First-principles data

Q: What does DFT-r2SCAN give for an O atom (bonded to 1 In, 1 Ga and 2 Zn; 3.48 Å from the defect) at interstitial H (charge -1; as a hydroxyl; nearest metals Zn at 2.3 Å, Zn at 2.5 Å, In at 2.6 Å, In at 2.6 Å and Ga at 3.0 Å) in amorphous InGaZnO₄ cooled from the melt at 3 K/ps (remark: not checked against measurements; a learned potential made the glass; it may ionize in a larger cell; metals trap two of the electrons, and in HSE06 such forms are almost never as stable as charge +1; without the cell's charged background, about 0.2 eV higher per unit of positive charge; with the core hole its sign may differ)?
A: The initial-state O 1s core-level shift (CLS) from the mean O binding energy in the defect-free film is 0.03 eV and the initial-state ΔBE(O 1s) vs. the same atom without the defect is 0.05 eV.